DFT results

Task: estimate the ωB97X-D3(BJ) result for the reactant complex of the gas-phase abstraction CuI + SiCl3 → Cu + SiCl3I (doublet).
Answer: net spin population (α − β) on the first reactant moiety 0.46